Computed values

In the lab, ZnTa2O6 (Pbcn) shows a band gap of 4.36 eV. HSE06@PBE gives trirutile ZnTa2O6 a calculated band gap of 4.76 eV. HSE06 hybrid DFT predicts that a sheet of BiSb3Se2Te4 (+0.8% uniaxial strain in its plane, at right angles to a shortest lattice vector) has a calculated band gap of 1.01 eV. DFT (PBE) gives cubic NaNdZr2O6 (Fm-3m) a calculated band gap of 0.00 eV. Experimentally, Si0.5Ge0.5 (alloy, amorphous) has an optical gap of 1.43 eV (film, hydrogenated a-Si,Ge:H, about 50 at.% Ge, magnetron sputtered, Tauc plot). RPBE gives zincblende Si0.5Ge0.5 a calculated band gap of 0.67 eV. In the lab, Cu2Te (phase not stated) shows an optical gap of 1.08 eV. rVV10 gives monoclinic Cu2Te (C2/c) a calculated band gap of 0.21 eV. MS2 predicts that Y2ScInN4 (I-4m2) has a calculated band gap of 0.98 eV. HSE06@PBE gives ZrHf2SSe5 (P3m1) (+1% uniaxial strain along [0001]) a calculated band gap of 1.17 eV. HSE06@PBE predicts that monoclinic ordered W0.25Mo0.75Se0.5Te1.5 (Pm) ((001) biaxial strain, ε = -1%) has a calculated band gap of 1.20 eV. DFT (PBE) predicts that orthorhombic ordered Sn0.5Ge0.5O2 (Cmmm) (+4.5% [100] uniaxial strain) has a calculated band gap of 0.74 eV. WC gives PtPd (P4/mmm) (on the lattice of FePd) a calculated band gap of 0.00 eV. HSE06@PBE predicts that tetragonal Al3SbAs2 (I-4m2) has a calculated band gap of 1.78 eV. HSE06@PBE gives hexagonal ordered GaSe0.5S0.5 (P-6m2) ((0001) biaxial strain, ε = -1.2%) a calculated band gap of 2.16 eV. r2SCAN meta-GGA predicts that TiHf2NbO8 (P2) (-0.75% uniaxial strain along [010]) has a calculated band gap of 0.00 eV. HSE06 hybrid DFT predicts that ReTe2 (Pa-3) has a calculated band gap of 0.00 eV. Measurements on TiS2 (CdI2 type, P-3m1) at ambient pressure find a band gap of 0.3 eV (single crystal). r2SCAN meta-GGA predicts that tetragonal TiS2 (P42/nmc) (under an applied pressure of 4 GPa) has a calculated band gap of 0.23 eV. In experiments on unstrained MgF2 (P42/mnm), the optical gap is 11.8 eV (single crystal). HSE06@PBE predicts that rutile MgF2 (P42/mnm) ((001)-plane biaxial strain: -3.6%, cell clamped out of plane) has a calculated band gap of 9.81 eV. GFN1-xTB (tight binding) predicts that monoclinic ordered Ge0.375Si0.625 (Cm) (+2% [100] uniaxial strain) has a calculated band gap of 0.18 eV. HSE06@PBE gives hexagonal InGa2N3 (P63/mcm) a calculated band gap of 1.74 eV. PBE0 predicts that orthorhombic Al2B2N3As (Pmm2) has a calculated band gap of 2.56 eV. In the lab, In2Se3 (R-3m) shows a band gap of 1.31 eV (β). r2SCAN+rVV10 gives beta-In2Se3 a calculated band gap of 0.00 eV. optB88-vdW predicts that BaSrHfTiO6 (Pmm2) has a calculated band gap of 2.65 eV. DFT (PBEsol) predicts that an atomically thin sheet of PtTe2 has a calculated band gap of 0.70 eV. optB88-vdW predicts that hexagonal Ti2Cr2AlN3 (P63mc) ((0001) biaxial strain, ε = -1.5%) has a calculated band gap of 0.00 eV. HSEsol predicts that trigonal GeYSb3Te7 (P3m1) has a calculated band gap of 0.60 eV. Measurements on YNbO4 (C2/c) at ambient pressure find an optical gap of 4.1 eV (absorbance spectrum). SCAN gives YNbO4 (P-4m2) (at 20 GPa) a calculated band gap of 1.86 eV. GW (G0W0 from PBE) predicts that trigonal YScInN3 (P3m1) has a calculated band gap of 1.97 eV. GW (G0W0 from PBE) gives HfSnO4 (Cmmm) (-0.5% biaxial strain in the (001) plane) a calculated band gap of 3.97 eV. HSE06 hybrid DFT predicts that NaLi2CuTiSe4 (P-42m) (-3% biaxial strain in the (001) plane, other dimensions held) has a calculated band gap of 2.61 eV. optB88-vdW gives monoclinic CoAuAs2S2 (P21) ((010) biaxial strain, ε = -1.5%) a calculated band gap of 0.00 eV. DFT-LDA gives hexagonal ordered Si0.5Sn0.5 (P63mc) (initially P63mc, polymorph 1) a calculated band gap of 0.27 eV. WC gives cubic Mg7Hf (Fm-3m) a calculated band gap of 0.00 eV. AM05 predicts that trigonal ordered WS1.25Se0.75 (P3m1) ((0001) biaxial strain, ε = -3%) has a calculated band gap of 0.53 eV.